Calculated properties

According to r2SCAN+rVV10, InS(010) covered by Sr$_2$Nb$_2$O$_7$(010) has a work of separation of 0.585 J/m², a shortest distance across of 2.28 Å and an interface dipole of -1.92 eV.

According to r2SCAN+rVV10, TiN(100) covered by NdB$_6$(111) has a work of separation of 1.17 J/m², a shortest distance across of 1.60 Å and a contact potential of 1.26 eV.

At the r2SCAN+rVV10 level, NiO(100) covered by Cu$_2$CdSiTe$_4$(001) shows a work of separation of 0.795 J/m², a shortest distance across of 2.02 Å and an interface dipole of 0.402 eV.

At the r2SCAN+rVV10 level, Fm-3m Au(100) on P4/mmm TiAlN2(001) [rock salt (100)] shows a work of separation of 2.20 J/m², a shortest distance across of 2.60 Å and a contact potential of 3.47 eV.

At the r2SCAN+rVV10 level, Pnma Ca2Sn(100) on P63mc ZnO(10-10) shows a work of separation of 1.72 J/m², a shortest distance across of 2.23 Å and an interface dipole of -1.51 eV.

According to r2SCAN+rVV10, cubic LaAlO$_3$(100) covered by Pd(100), coincidence cell 2 (remark: this method failed a lab check: work of separation) has a work of separation of 1.68 J/m².

According to r2SCAN+rVV10, Sr$_4$As$_2$O(101) covered by Ag(111), coincidence cell 3 (remark: this method failed a lab check: work of separation) has a work of separation of 1.09 J/m².

According to r2SCAN+rVV10, InGaAs$_2$(100) [zincblende (110)] covered by TaNi$_3$(010) (remark: this method failed a lab check: work of separation) has a work of separation of 2.93 J/m².

According to r2SCAN+rVV10, C2/m TaSb2(20-1) on Pm-3m SmRh(110), fit 2 has a work of separation of 2.09 J/m², a shortest distance across of 2.65 Å and a contact potential of 1.42 eV.

At the r2SCAN+rVV10 level, Th(100) covered by Li(100) shows a work of separation of 1.51 J/m², a shortest distance across of 3.33 Å and a contact potential of -0.582 eV.

According to r2SCAN+rVV10, P63/mmc Nb2GaC(0001) on Im-3m W(110) has a work of separation of 5.60 J/m², a shortest distance across of 2.65 Å and a contact potential of -0.212 eV.

At the r2SCAN+rVV10 level, AlP(111)A covered by Sm$_2$O$_2$S(0001) shows a work of separation of 1.97 J/m², a shortest distance across of 1.85 Å and an interface dipole of -1.34 eV.

According to r2SCAN+rVV10, AgCu$_2$PS$_4$(010) covered by GeSb$_2$Te$_4$(0001) has a work of separation of 0.282 J/m², a shortest distance across of 3.53 Å and an interface dipole of -0.0306 eV.

According to r2SCAN+rVV10, CdP$_2$(010) covered by LaTe(100) (remark: this method failed a lab check: work of separation) has a work of separation of 1.10 J/m².

According to r2SCAN+rVV10, BaMgF$_4$(010) covered by GeS(001) has a work of separation of 0.179 J/m², a shortest distance across of 2.85 Å and an interface dipole of 0.123 eV.

At the r2SCAN+rVV10 level, an AgMg(110) coating on SrF$_2$(111) (fluorite type) (remark: this method failed a lab check: a work of adhesion's change between two substrates) shows a work of separation of 0.490 J/m², a work of adhesion (at most twice the metal's surface energy) of 0.493 J/m² and a contact angle of 123 degrees.